Relaxed structures from a DFT study of interstitial He at the coherent twin boundary on (111) in BP (F-43m); a rotation twin

They can include metastable forms, forms that only their symmetry keeps from distorting, and reference structures, such as a clean host or a free molecule. Many lattices were held, and may come from another functional. Learned potentials proposed many of the starting structures, and made any amorphous part.

A periodic cell with the fault and a point defect at one site (168 B, 1 He and 168 P atoms), relaxed in r2SCAN:
337
Lattice="9.6139 -5.5506 0 0 11.1011 0 0 0 36.678" pbc="T T T"
P 8.012 -2.778 1.938
P 3.204 -0.003 1.935
P 6.409 -0.003 1.936
P 1.602 2.772 1.938
P 4.807 2.773 1.936
P 8.012 2.772 1.936
P 0 5.547 1.935
P 3.205 5.548 1.936
P 6.41 5.548 1.935
P 1.602 8.322 1.936
P 4.806 8.323 1.936
P 0 11.098 1.938
B 4.806 -0.927 2.589
B 8.011 -0.928 2.59
B 0 1.847 2.593
B 3.205 1.848 2.59
B 6.409 1.847 2.591
B 1.603 4.623 2.59
B 4.809 4.624 2.589
B 8.012 4.622 2.59
B 0 7.396 2.589
B 3.205 7.398 2.59
B 6.409 7.398 2.59
B 1.603 10.173 2.59
P 4.804 -0.927 4.55
P 4.809 4.624 4.55
P 0 7.395 4.55
P 8.01 -0.928 4.552
P 0 1.847 4.557
P 3.206 1.848 4.552
P 6.409 1.847 4.553
P 1.603 4.623 4.552
P 8.012 4.621 4.552
P 3.204 7.398 4.553
P 6.408 7.398 4.552
P 1.602 10.172 4.552
B 6.404 -1.851 5.202
B 1.604 0.921 5.207
B 4.807 0.922 5.207
B 8.011 0.922 5.207
B 0 3.7 5.208
B 3.209 3.7 5.202
B 6.41 3.697 5.207
B 1.603 6.472 5.207
B 4.806 6.473 5.207
B 8.009 6.472 5.207
B 0 9.242 5.202
B 3.204 9.247 5.207
P 6.394 -1.845 7.16
P 1.613 0.916 7.167
P 4.808 0.924 7.169
P 8.009 0.922 7.169
P 0 3.71 7.167
P 3.22 3.706 7.16
P 6.41 3.695 7.169
P 1.604 6.472 7.169
P 4.806 6.475 7.169
P 8.001 6.466 7.167
P 0 9.23 7.16
P 3.204 9.246 7.169
B 7.979 -2.759 7.818
B 3.211 -0.007 7.825
B 6.407 0 7.825
B 1.636 2.791 7.817
B 4.811 2.773 7.825
B 8.01 2.768 7.825
B 6.403 5.544 7.825
B 0 5.555 7.825
B 3.207 5.551 7.825
B 1.604 8.319 7.825
B 4.803 8.324 7.825
B 0 11.06 7.818
He 0 1.847 8.791
P 7.972 -2.755 9.825
P 3.208 -0.004 9.811
P 6.406 0.001 9.813
P 1.643 2.796 9.825
P 4.813 2.774 9.813
P 8.011 2.767 9.813
P 6.407 5.546 9.811
P 0 5.552 9.811
P 3.209 5.552 9.813
P 1.605 8.318 9.813
P 4.802 8.325 9.813
P 0.001 11.052 9.825
B 6.391 -1.841 10.484
B 1.608 0.92 10.469
B 4.807 0.925 10.472
B 8.01 0.921 10.472
B 0 3.704 10.469
B 3.224 3.709 10.484
B 6.412 3.697 10.472
B 1.605 6.472 10.472
B 4.808 6.476 10.472
B 8.007 6.47 10.469
B 0.001 9.226 10.484
B 3.203 9.248 10.472
P 6.405 -1.848 12.439
P 1.605 0.923 12.429
P 4.808 0.925 12.432
P 8.012 0.923 12.432
P 0.002 3.7 12.429
P 3.212 3.702 12.439
P 6.412 3.699 12.432
P 1.604 6.474 12.432
P 4.809 6.475 12.432
P 8.012 6.473 12.429
P 0.002 9.243 12.439
P 3.205 9.249 12.432
B 6.41 -3.701 13.086
B 4.805 -0.924 13.09
B 8.012 -0.926 13.086
B 0.001 1.849 13.081
B 3.207 1.849 13.086
B 6.411 1.849 13.086
B 1.605 4.624 13.086
B 4.812 4.626 13.09
B 8.014 4.623 13.086
B 0.001 7.395 13.09
B 3.206 7.399 13.086
B 1.604 10.174 13.086
P 6.412 -3.701 15.048
P 1.605 -0.925 15.048
P 8.014 -0.925 15.048
P 0.002 1.85 15.045
P 3.207 1.85 15.048
P 6.411 1.85 15.048
P 1.605 4.625 15.048
P 8.014 4.625 15.048
P 3.207 7.4 15.048
P 4.808 -0.925 15.05
P 4.811 4.626 15.05
P 0.002 7.398 15.05
B 4.809 -2.776 15.702
B 8.014 -2.776 15.701
B 0.003 0 15.701
B 3.206 0 15.703
B 6.411 0 15.702
B 1.605 2.775 15.701
B 4.81 2.775 15.702
B 8.014 2.774 15.702
B 0.003 5.549 15.703
B 3.207 5.55 15.702
B 6.413 5.551 15.703
B 1.605 8.325 15.702
P 4.81 -2.775 17.664
P 8.015 -2.775 17.664
P 0.003 0 17.663
P 3.208 0 17.665
P 6.413 0 17.664
P 1.606 2.775 17.663
P 4.81 2.775 17.664
P 8.015 2.775 17.664
P 0.004 5.55 17.665
P 3.208 5.551 17.664
P 6.413 5.551 17.665
P 1.606 8.326 17.664
B 8.015 -4.625 18.318
B 3.208 -1.85 18.318
B 6.413 -1.85 18.317
B 1.606 0.925 18.318
B 4.81 0.925 18.318
B 8.015 0.925 18.318
B 0.004 3.7 18.318
B 3.208 3.7 18.317
B 6.413 3.7 18.318
B 1.606 6.476 18.318
B 4.811 6.476 18.318
B 0.004 9.251 18.317
P 8.016 -4.625 20.28
P 3.209 -1.85 20.28
P 6.414 -1.85 20.279
P 1.606 0.926 20.28
P 4.811 0.926 20.28
P 8.016 0.925 20.28
P 0.004 3.701 20.28
P 3.209 3.701 20.279
P 6.414 3.701 20.28
P 1.607 6.476 20.28
P 4.811 6.476 20.28
P 0.004 9.251 20.279
B 6.414 -3.7 20.933
B 1.607 -0.925 20.933
B 4.811 -0.925 20.933
B 8.016 -0.925 20.933
B 0.004 1.851 20.934
B 3.209 1.851 20.933
B 6.414 1.851 20.933
B 1.607 4.626 20.933
B 4.811 4.626 20.933
B 8.016 4.626 20.933
B 0.004 7.401 20.933
B 3.209 7.401 20.933
P 6.414 -3.7 22.895
P 1.607 -0.925 22.895
P 4.812 -0.925 22.895
P 8.016 -0.925 22.895
P 0.005 1.85 22.895
P 3.209 1.851 22.895
P 6.414 1.851 22.895
P 1.607 4.626 22.895
P 4.812 4.626 22.895
P 8.016 4.626 22.895
P 0.005 7.401 22.895
P 3.209 7.401 22.895
B 4.812 -2.775 23.549
B 8.016 -2.775 23.549
B 0.005 0 23.549
B 3.209 0 23.549
B 6.414 0 23.549
B 1.607 2.776 23.549
B 4.812 2.776 23.549
B 8.016 2.776 23.549
B 0.005 5.551 23.549
B 3.209 5.551 23.549
B 6.414 5.551 23.549
B 1.607 8.326 23.549
P 4.811 -2.775 25.51
P 8.016 -2.775 25.51
P 0.005 0 25.51
P 3.209 0 25.51
P 6.414 0 25.51
P 1.607 2.775 25.51
P 4.812 2.776 25.509
P 8.016 2.775 25.51
P 0.005 5.551 25.509
P 3.209 5.551 25.51
P 6.414 5.551 25.51
P 1.607 8.326 25.51
B 8.016 -4.626 26.165
B 3.209 -1.85 26.165
B 6.413 -1.85 26.165
B 1.607 0.925 26.165
B 4.811 0.925 26.165
B 8.016 0.925 26.165
B 0.004 3.7 26.165
B 3.209 3.7 26.165
B 6.413 3.7 26.165
B 1.607 6.476 26.165
B 4.811 6.476 26.165
B 0.004 9.251 26.165
P 8.015 -4.626 28.15
P 3.208 -1.851 28.15
P 6.413 -1.851 28.15
P 1.606 0.924 28.15
P 4.811 0.925 28.15
P 8.015 0.924 28.15
P 0.004 3.7 28.15
P 3.208 3.7 28.15
P 6.413 3.7 28.15
P 1.606 6.475 28.15
P 4.811 6.475 28.15
P 0.004 9.25 28.15
B 4.81 -2.776 28.809
B 8.015 -2.776 28.809
B 0.003 -0.001 28.809
B 3.208 -0.001 28.809
B 6.413 -0.001 28.809
B 1.606 2.774 28.808
B 4.81 2.775 28.809
B 8.015 2.775 28.809
B 0.003 5.55 28.809
B 3.208 5.55 28.809
B 6.413 5.55 28.808
B 1.606 8.325 28.809
P 4.81 -2.776 30.768
P 8.014 -2.776 30.768
P 0.003 -0.001 30.767
P 3.207 -0.001 30.768
P 6.412 -0.001 30.768
P 1.605 2.774 30.767
P 4.809 2.774 30.768
P 8.014 2.774 30.768
P 0.003 5.55 30.768
P 3.207 5.549 30.768
P 6.412 5.55 30.768
P 1.605 8.325 30.768
B 6.412 -3.702 31.421
B 1.605 -0.926 31.421
B 4.81 -0.926 31.421
B 8.014 -0.926 31.421
B 0.003 1.849 31.421
B 3.207 1.849 31.421
B 6.412 1.849 31.421
B 1.605 4.624 31.421
B 4.81 4.624 31.421
B 8.014 4.624 31.421
B 0.003 7.4 31.421
B 3.207 7.4 31.421
P 6.411 -3.702 33.383
P 1.604 -0.927 33.383
P 4.809 -0.927 33.383
P 8.013 -0.927 33.383
P 0.002 1.849 33.383
P 3.206 1.849 33.383
P 6.411 1.849 33.383
P 1.604 4.624 33.383
P 4.809 4.624 33.383
P 8.013 4.624 33.383
P 0.002 7.399 33.383
P 3.206 7.399 33.383
B 8.013 -4.627 34.037
B 3.206 -1.852 34.037
B 6.411 -1.852 34.037
B 1.604 0.924 34.037
B 4.808 0.924 34.037
B 8.013 0.923 34.037
B 0.002 3.699 34.036
B 3.206 3.699 34.037
B 6.411 3.699 34.037
B 1.604 6.474 34.037
B 4.809 6.474 34.037
B 0.002 9.249 34.037
P 6.41 -1.852 35.999
P 1.603 0.923 35.999
P 4.808 0.923 35.998
P 8.012 0.923 35.998
P 0.001 3.698 35.998
P 3.205 3.698 35.999
P 6.41 3.698 35.998
P 1.603 6.473 35.999
P 4.808 6.474 35.999
P 8.013 6.473 35.999
P 0.001 9.249 35.999
P 3.205 9.249 35.999
B 8.012 -2.778 36.653
B 3.205 -0.002 36.652
B 6.41 -0.002 36.652
B 1.603 2.773 36.653
B 4.808 2.773 36.652
B 8.012 2.773 36.652
B 0.001 5.548 36.652
B 3.205 5.548 36.652
B 6.41 5.549 36.652
B 1.603 8.323 36.652
B 4.808 8.324 36.652
B 0.001 11.099 36.653

A periodic cell with the fault and a point defect at one site (168 B, 1 He and 168 P atoms), relaxed in r2SCAN:
337
Lattice="9.6139 -5.5506 0 0 11.1011 0 0 0 36.678" pbc="T T T"
He 1.602 0.925 1.284
P 8.008 -2.773 1.942
P 6.417 -0.001 1.94
P 9.611 0.008 1.94
P 4.811 2.778 1.941
P 8.006 2.769 1.94
P 6.402 5.549 1.94
P 3.207 5.558 1.94
P 1.602 8.321 1.941
P 4.812 8.32 1.94
P 3.255 -0.029 1.96
P 1.602 2.833 1.96
P 9.564 5.522 1.96
B 9.599 -3.692 2.607
B 4.834 -0.94 2.606
B 8.015 -0.923 2.596
B 6.409 1.847 2.595
B 3.22 1.859 2.607
B 9.611 1.852 2.596
B 4.804 4.628 2.596
B 7.985 4.61 2.606
B 1.603 4.656 2.606
B 3.208 7.403 2.595
B 6.41 7.397 2.596
B 1.603 10.159 2.607
P 6.409 -3.701 4.56
P 9.611 -3.698 4.564
P 4.813 -0.928 4.566
P 8.013 -0.924 4.56
P 6.41 1.85 4.559
P 3.208 1.853 4.564
P 1.602 4.633 4.566
P 4.806 4.626 4.56
P 8.006 4.623 4.566
P -0.001 7.402 4.559
P 3.206 7.402 4.559
P 1.602 10.172 4.563
B 3.207 -1.851 5.216
B 6.413 -1.851 5.217
B 1.603 0.926 5.211
B 4.809 0.925 5.216
B 8.012 0.926 5.214
B 0.001 3.703 5.216
B 3.205 3.704 5.216
B 6.406 3.699 5.218
B 9.612 3.7 5.216
B 1.603 6.481 5.218
B 4.807 6.476 5.214
B 8.01 6.475 5.216
P 8.011 -4.626 7.176
P 6.411 -1.851 7.177
P 3.206 -1.85 7.176
P 1.603 0.926 7.173
P 4.808 0.925 7.176
P 8.012 0.926 7.175
P 0.001 3.702 7.176
P 3.205 3.702 7.176
P 6.408 3.7 7.177
P 9.613 3.701 7.176
P 1.603 6.479 7.177
P 4.807 6.476 7.175
B 4.808 -2.775 7.831
B 8.013 -2.775 7.831
B 0 0.001 7.83
B 3.205 0.001 7.83
B 6.411 0 7.831
B 1.603 2.776 7.83
B 4.806 2.776 7.831
B 8.011 2.776 7.831
B 0.001 5.552 7.831
B 3.205 5.552 7.831
B 6.409 5.551 7.831
B 1.603 8.328 7.831
P 4.808 -2.775 9.816
P 8.012 -2.775 9.816
P 0 0 9.815
P 3.205 0 9.815
P 6.41 0 9.816
P 1.603 2.776 9.815
P 4.807 2.775 9.816
P 8.011 2.775 9.816
P 0 5.551 9.816
P 3.205 5.551 9.816
P 6.409 5.551 9.815
P 1.603 8.327 9.816
B 8.012 -4.625 10.474
B 3.205 -1.85 10.474
B 6.41 -1.85 10.474
B 1.603 0.925 10.474
B 4.807 0.925 10.474
B 8.012 0.926 10.474
B 0 3.701 10.474
B 3.205 3.701 10.474
B 6.409 3.701 10.474
B 1.603 6.476 10.474
B 4.807 6.476 10.474
B 0 9.252 10.474
P 8.012 -4.625 12.432
P 3.205 -1.849 12.433
P 6.41 -1.85 12.433
P 1.603 0.926 12.432
P 4.807 0.926 12.432
P 8.012 0.926 12.433
P 0.001 3.701 12.433
P 3.205 3.701 12.433
P 6.41 3.701 12.433
P 1.603 6.477 12.433
P 4.808 6.476 12.433
P 0 9.252 12.433
B 6.41 -3.7 13.086
B 1.603 -0.924 13.086
B 4.807 -0.924 13.086
B 8.012 -0.924 13.086
B 0 1.851 13.086
B 3.205 1.851 13.086
B 6.41 1.851 13.086
B 1.603 4.626 13.086
B 4.807 4.626 13.086
B 8.012 4.626 13.086
B 0 7.401 13.086
B 3.205 7.401 13.086
P 6.41 -3.7 15.047
P 1.603 -0.924 15.047
P 4.807 -0.924 15.047
P 8.012 -0.924 15.047
P 0 1.851 15.047
P 3.205 1.851 15.047
P 6.41 1.851 15.047
P 1.603 4.626 15.047
P 4.807 4.626 15.047
P 8.012 4.626 15.047
P 0.001 7.402 15.047
P 3.205 7.402 15.047
B 4.807 -2.775 15.701
B 8.012 -2.775 15.701
B 0 0.001 15.701
B 3.205 0.001 15.701
B 6.409 0.001 15.701
B 1.603 2.776 15.7
B 4.807 2.776 15.701
B 8.012 2.776 15.7
B 0 5.551 15.701
B 3.205 5.551 15.701
B 6.41 5.551 15.701
B 1.603 8.327 15.701
P 4.807 -2.775 17.662
P 8.012 -2.775 17.662
P 0 0.001 17.662
P 3.205 0.001 17.662
P 6.409 0.001 17.662
P 1.602 2.776 17.662
P 4.807 2.776 17.662
P 8.012 2.776 17.662
P 0 5.551 17.662
P 3.205 5.551 17.662
P 6.409 5.551 17.662
P 1.602 8.327 17.662
B 8.012 -4.625 18.316
B 3.205 -1.85 18.316
B 6.409 -1.85 18.316
B 1.602 0.926 18.315
B 4.807 0.926 18.316
B 8.011 0.926 18.316
B 0 3.701 18.316
B 3.205 3.701 18.315
B 6.409 3.701 18.316
B 1.602 6.476 18.316
B 4.807 6.476 18.316
B 0 9.251 18.316
P 8.012 -4.625 20.277
P 3.205 -1.85 20.277
P 6.409 -1.85 20.277
P 1.602 0.925 20.277
P 4.807 0.925 20.277
P 8.012 0.925 20.277
P 0 3.701 20.277
P 3.205 3.701 20.277
P 6.409 3.701 20.277
P 1.602 6.476 20.277
P 4.807 6.476 20.277
P 0 9.251 20.277
B 6.409 -3.7 20.931
B 1.602 -0.925 20.931
B 4.807 -0.925 20.931
B 8.011 -0.925 20.931
B 0 1.85 20.931
B 3.204 1.85 20.931
B 6.409 1.85 20.931
B 1.602 4.625 20.931
B 4.807 4.625 20.931
B 8.011 4.625 20.931
B 0 7.401 20.931
B 3.204 7.401 20.931
P 6.409 -3.701 22.892
P 1.602 -0.925 22.892
P 4.807 -0.925 22.892
P 8.011 -0.925 22.892
P 0 1.85 22.892
P 3.204 1.85 22.892
P 6.409 1.85 22.892
P 1.602 4.625 22.892
P 4.807 4.625 22.892
P 8.011 4.625 22.892
P 0 7.4 22.892
P 3.204 7.4 22.892
B 4.807 -2.776 23.545
B 8.011 -2.776 23.546
B 0 0 23.546
B 3.204 0 23.546
B 6.409 0 23.545
B 1.602 2.775 23.546
B 4.807 2.775 23.546
B 8.011 2.775 23.546
B 0 5.55 23.546
B 3.204 5.55 23.546
B 6.409 5.55 23.545
B 1.602 8.325 23.545
P 4.806 -2.776 25.506
P 8.011 -2.776 25.506
P 0 0 25.506
P 3.204 0 25.506
P 6.409 0 25.506
P 1.602 2.775 25.506
P 4.807 2.775 25.506
P 8.011 2.775 25.506
P 0 5.55 25.506
P 3.204 5.55 25.506
P 6.409 5.55 25.506
P 1.602 8.325 25.506
B 8.011 -4.626 26.161
B 3.204 -1.851 26.16
B 6.409 -1.851 26.16
B 1.602 0.924 26.161
B 4.807 0.925 26.161
B 8.011 0.924 26.161
B -0.001 3.7 26.161
B 3.204 3.7 26.161
B 6.409 3.7 26.16
B 1.602 6.475 26.16
B 4.807 6.475 26.161
B -0.001 9.25 26.16
P 8.011 -4.626 28.145
P 3.204 -1.851 28.145
P 6.408 -1.85 28.145
P 1.602 0.925 28.146
P 4.806 0.925 28.145
P 8.011 0.925 28.146
P -0.001 3.7 28.145
P 3.204 3.7 28.145
P 6.409 3.7 28.145
P 1.602 6.475 28.145
P 4.806 6.475 28.146
P -0.001 9.25 28.145
B 4.806 -2.776 28.804
B 8.01 -2.775 28.803
B -0.001 -0.001 28.804
B 3.204 -0.001 28.804
B 6.409 0 28.804
B 1.602 2.775 28.804
B 4.807 2.775 28.803
B 8.011 2.775 28.804
B 0 5.55 28.804
B 3.204 5.55 28.804
B 6.409 5.55 28.804
B 1.602 8.324 28.803
P 4.806 -2.776 30.763
P 8.009 -2.775 30.761
P 3.205 -0.001 30.763
P 6.408 0 30.763
P 1.602 2.776 30.763
P 4.808 2.776 30.761
P 8.011 2.775 30.763
P -0.001 5.55 30.763
P 3.204 5.55 30.763
P 9.613 5.55 30.762
P 6.409 5.55 30.763
P 1.602 8.323 30.761
B 6.408 -3.7 31.416
B 9.611 -3.699 31.413
B 4.807 -0.926 31.417
B 8.01 -0.925 31.416
B 3.207 1.851 31.413
B 6.41 1.85 31.416
B 1.602 4.626 31.417
B 4.807 4.625 31.417
B 8.011 4.625 31.417
B 0 7.399 31.416
B 3.204 7.399 31.416
B 1.602 10.173 31.412
P 9.609 -3.699 33.371
P 4.807 -0.926 33.38
P 8.01 -0.925 33.379
P 3.208 1.852 33.372
P 6.41 1.85 33.379
P 1.602 4.625 33.38
P 4.807 4.625 33.379
P 8.011 4.625 33.379
P -0.001 7.399 33.379
P 3.204 7.399 33.379
P 6.408 7.4 33.378
P 1.602 10.17 33.371
B 6.409 -1.851 34.035
B 9.612 -1.849 34.032
B 1.602 0.924 34.002
B 4.809 0.925 34.032
B 8.011 0.925 34.035
B 3.206 3.701 34.032
B 6.409 3.7 34.035
B 1.602 6.475 34.035
B 4.807 6.475 34.035
B 8.009 6.476 34.032
B -0.001 9.248 34.032
B 3.205 9.248 34.032
P 1.602 0.925 35.937
P 6.411 -1.852 35.999
P 9.612 -1.845 35.995
P 4.813 0.923 35.995
P 8.011 0.925 35.999
P 3.206 3.706 35.995
P 6.407 3.699 35.999
P 9.61 3.695 35.994
P 1.602 6.477 35.999
P 4.807 6.475 35.999
P 8.006 6.474 35.995
P 3.208 9.246 35.995
B 3.22 -0.009 36.64
B 1.602 2.793 36.641
B 9.598 5.541 36.641
B 4.81 -2.778 36.653
B 8.013 -2.777 36.654
B 6.413 -0.002 36.653
B 4.805 2.774 36.654
B 8.008 2.773 36.653
B 6.406 5.549 36.653
B -0.001 5.554 36.653
B 3.205 5.554 36.653
B 1.602 8.327 36.653

A periodic cell with the fault and a point defect at one site (168 B, 1 He and 168 P atoms), relaxed in r2SCAN:
337
Lattice="9.6139 -5.5506 0 0 11.1011 0 0 0 36.678" pbc="T T T"
He 3.205 1.851 0.631
P 8.007 -2.774 1.94
P 0.001 0.001 1.939
P 6.407 0.001 1.94
P 9.61 0.004 1.94
P 8.016 2.777 1.94
P 3.204 5.549 1.94
P 6.413 5.554 1.94
P 1.601 8.321 1.94
P 4.808 8.321 1.94
P 3.204 -0.025 1.958
P 1.58 2.789 1.958
P 4.829 2.789 1.958
B 6.409 -3.7 2.595
B 9.604 -3.699 2.601
B 4.81 -0.934 2.601
B 8.009 -0.924 2.595
B 3.204 1.851 2.638
B 6.419 1.852 2.601
B 1.596 4.634 2.601
B 4.813 4.633 2.601
B 8.014 4.627 2.595
B 0 7.401 2.595
B 3.204 7.399 2.595
B 1.598 10.167 2.601
P 6.408 -3.701 4.559
P 9.61 -3.701 4.563
P 4.808 -0.927 4.563
P 8.01 -0.925 4.559
P 6.412 1.849 4.563
P 3.204 1.85 4.581
P 1.601 4.628 4.563
P 4.807 4.628 4.563
P 8.011 4.625 4.559
P -0.001 7.401 4.559
P 3.204 7.4 4.559
P 1.599 10.174 4.563
B 6.41 -1.851 5.216
B 9.612 -1.85 5.214
B 1.598 0.923 5.219
B 4.81 0.923 5.219
B 8.012 0.924 5.216
B 3.204 3.704 5.219
B 6.409 3.701 5.214
B 9.612 3.699 5.216
B 1.602 6.477 5.216
B 4.806 6.477 5.215
B 8.009 6.475 5.215
B 3.204 9.25 5.214
P 6.409 -1.851 7.176
P 9.612 -1.85 7.175
P 1.599 0.923 7.178
P 4.808 0.923 7.178
P 8.011 0.924 7.176
P 3.204 3.702 7.178
P 6.408 3.7 7.175
P 9.612 3.7 7.176
P 1.601 6.476 7.176
P 4.806 6.476 7.176
P 8.01 6.475 7.176
P 3.204 9.25 7.175
B 4.806 -2.775 7.831
B 8.011 -2.776 7.831
B 3.203 -0.001 7.831
B 6.41 -0.001 7.832
B 1.601 2.775 7.83
B 4.806 2.775 7.831
B 8.01 2.774 7.831
B 9.611 5.549 7.832
B 0 5.55 7.831
B 3.204 5.552 7.832
B 6.408 5.55 7.831
B 1.601 8.326 7.831
P 4.806 -2.775 9.816
P 8.01 -2.776 9.816
P 3.203 0 9.816
P 6.409 -0.001 9.816
P 1.601 2.775 9.815
P 4.806 2.775 9.816
P 8.01 2.775 9.816
P 9.612 5.55 9.816
P -0.001 5.55 9.816
P 3.203 5.551 9.816
P 6.408 5.55 9.816
P 1.601 8.326 9.816
B 6.408 -1.851 10.475
B 9.612 -1.851 10.474
B 1.601 0.925 10.474
B 4.806 0.924 10.474
B 8.011 0.924 10.475
B 3.203 3.7 10.474
B 6.408 3.7 10.474
B 9.612 3.7 10.475
B 1.601 6.476 10.475
B 4.806 6.475 10.474
B 8.01 6.475 10.474
B 3.203 9.25 10.474
P 3.204 -1.851 12.433
P 6.408 -1.851 12.433
P 9.613 -1.851 12.433
P 1.601 0.925 12.433
P 4.806 0.925 12.433
P 8.011 0.924 12.433
P 3.203 3.7 12.433
P 6.408 3.7 12.433
P 9.613 3.7 12.433
P 1.601 6.475 12.433
P 4.806 6.475 12.433
P 8.01 6.475 12.433
B 9.613 -3.701 13.086
B 4.806 -0.926 13.086
B 8.01 -0.926 13.086
B 3.203 1.85 13.086
B 6.408 1.849 13.086
B 9.613 1.85 13.086
B 1.601 4.625 13.086
B 4.806 4.625 13.086
B 8.01 4.625 13.086
B 3.204 7.4 13.086
B 6.408 7.4 13.086
B 1.601 10.175 13.086
P 6.409 -3.701 15.047
P 1.602 -0.925 15.047
P 4.806 -0.926 15.047
P 8.011 -0.926 15.047
P -0.001 1.849 15.047
P 3.204 1.85 15.047
P 6.408 1.85 15.047
P 1.602 4.625 15.047
P 4.806 4.625 15.047
P 8.011 4.625 15.047
P -0.001 7.4 15.048
P 3.204 7.4 15.047
B 4.806 -2.776 15.7
B 8.011 -2.776 15.701
B -0.001 -0.001 15.701
B 3.204 0 15.701
B 6.408 -0.001 15.701
B 1.601 2.775 15.701
B 4.806 2.775 15.701
B 8.011 2.775 15.701
B 6.408 5.55 15.701
B -0.001 5.55 15.701
B 3.204 5.55 15.701
B 1.602 8.325 15.701
P 4.807 -2.775 17.662
P 8.011 -2.776 17.662
P 0 0 17.662
P 3.205 0 17.662
P 6.409 0 17.663
P 1.602 2.775 17.662
P 4.807 2.775 17.662
P 8.012 2.775 17.662
P 0 5.55 17.662
P 3.204 5.55 17.662
P 6.409 5.55 17.662
P 1.602 8.326 17.662
B 8.011 -4.626 18.316
B 3.204 -1.85 18.316
B 6.409 -1.851 18.316
B 1.602 0.925 18.316
B 4.807 0.925 18.316
B 8.011 0.925 18.316
B 0 3.7 18.316
B 3.204 3.7 18.316
B 6.409 3.7 18.316
B 1.602 6.476 18.316
B 4.807 6.476 18.315
B 0 9.251 18.316
P 8.012 -4.625 20.277
P 3.205 -1.85 20.277
P 6.41 -1.85 20.277
P 1.603 0.925 20.277
P 4.807 0.925 20.277
P 8.012 0.925 20.277
P 0 3.7 20.277
P 3.205 3.701 20.278
P 6.41 3.7 20.277
P 1.603 6.476 20.277
P 4.807 6.476 20.277
P 0 9.251 20.277
B 6.409 -3.7 20.931
B 1.603 -0.925 20.931
B 4.807 -0.925 20.931
B 8.012 -0.925 20.931
B 0 1.85 20.931
B 3.205 1.85 20.931
B 6.41 1.85 20.931
B 1.602 4.626 20.931
B 4.807 4.626 20.931
B 8.012 4.626 20.931
B 0 7.401 20.931
B 3.205 7.401 20.931
P 6.41 -3.7 22.892
P 1.603 -0.925 22.892
P 4.808 -0.925 22.892
P 8.012 -0.925 22.892
P 0.001 1.851 22.892
P 3.205 1.85 22.892
P 6.41 1.85 22.892
P 1.603 4.626 22.892
P 4.808 4.626 22.892
P 8.012 4.626 22.892
P 0.001 7.401 22.892
P 3.205 7.401 22.892
B 4.808 -2.775 23.546
B 8.012 -2.775 23.546
B 0.001 0 23.546
B 3.206 0 23.546
B 6.41 0 23.546
B 1.603 2.776 23.546
B 4.808 2.776 23.546
B 8.012 2.776 23.546
B 0.001 5.551 23.546
B 3.205 5.551 23.546
B 6.41 5.551 23.545
B 1.603 8.326 23.546
P 4.808 -2.775 25.506
P 8.013 -2.775 25.506
P 0.001 0.001 25.506
P 3.206 0 25.506
P 6.41 0 25.506
P 1.603 2.776 25.506
P 4.808 2.776 25.506
P 8.013 2.776 25.506
P 0.001 5.551 25.506
P 3.206 5.551 25.506
P 6.41 5.551 25.506
P 1.603 8.326 25.506
B 8.013 -4.625 26.16
B 3.206 -1.85 26.161
B 6.41 -1.85 26.161
B 1.603 0.926 26.161
B 4.808 0.925 26.161
B 8.013 0.926 26.16
B 0.001 3.701 26.161
B 3.206 3.701 26.161
B 6.41 3.701 26.161
B 1.603 6.476 26.16
B 4.808 6.476 26.16
B 0.001 9.252 26.161
P 8.013 -4.625 28.145
P 3.205 -1.85 28.146
P 6.41 -1.85 28.145
P 1.603 0.926 28.145
P 4.807 0.926 28.146
P 8.012 0.926 28.145
P 0.001 3.701 28.146
P 3.205 3.701 28.146
P 6.41 3.701 28.146
P 1.603 6.476 28.145
P 4.808 6.476 28.145
P 0.001 9.252 28.145
B 4.808 -2.775 28.804
B 8.012 -2.774 28.804
B 0.001 0.001 28.804
B 3.205 0.001 28.805
B 6.41 0.001 28.804
B 1.603 2.776 28.805
B 4.808 2.776 28.805
B 8.013 2.776 28.804
B 0 5.552 28.804
B 3.206 5.551 28.804
B 6.411 5.552 28.804
B 1.603 8.326 28.804
P 4.807 -2.776 30.762
P 8.011 -2.774 30.762
P 0.001 0.001 30.762
P 3.205 0 30.764
P 6.409 0.001 30.762
P 1.603 2.776 30.764
P 4.808 2.776 30.764
P 8.013 2.777 30.762
P -0.001 5.552 30.762
P 3.205 5.551 30.762
P 6.411 5.552 30.762
P 1.603 8.325 30.762
B 6.41 -3.7 31.417
B 9.613 -3.699 31.415
B 1.603 -0.926 31.415
B 4.807 -0.926 31.415
B 8.011 -0.923 31.415
B 3.205 1.851 31.419
B 6.411 1.852 31.415
B 1.601 4.627 31.415
B 4.809 4.627 31.415
B 8.014 4.627 31.415
B 0.001 7.402 31.417
B 3.205 7.4 31.415
P 6.409 -3.7 33.379
P 9.611 -3.699 33.376
P 4.807 -0.928 33.376
P 8.01 -0.923 33.377
P 3.205 1.851 33.381
P 6.412 1.852 33.376
P 1.6 4.628 33.376
P 4.81 4.628 33.376
P 8.014 4.627 33.376
P 0 7.401 33.379
P 3.205 7.399 33.376
P 1.602 10.174 33.376
B 8.011 -4.624 34.034
B 6.409 -1.85 34.034
B 9.61 -1.847 34.029
B 1.597 0.923 34.025
B 4.813 0.923 34.025
B 8.012 0.926 34.034
B 3.205 3.708 34.025
B 6.414 3.704 34.029
B 1.602 6.477 34.034
B 4.808 6.477 34.034
B 3.205 9.247 34.029
B 0 9.251 34.034
P 8.01 -4.623 35.998
P 6.408 -1.853 35.998
P 9.596 -1.839 35.991
P 1.581 0.913 35.981
P 4.829 0.913 35.981
P 8.014 0.928 35.998
P 3.205 3.726 35.981
P 6.427 3.711 35.991
P 1.599 6.477 35.998
P 4.81 6.477 35.998
P 0.001 9.249 35.998
P 3.204 9.231 35.991
B 3.205 -0.04 36.639
B 1.567 2.796 36.639
B 4.842 2.796 36.639
B 8.007 -2.775 36.653
B 6.418 -0.005 36.651
B 9.611 0.005 36.653
B 8.016 2.776 36.653
B 9.605 5.546 36.651
B 3.205 5.561 36.651
B 6.412 5.556 36.653
B 1.6 8.322 36.653
B 4.809 8.322 36.653
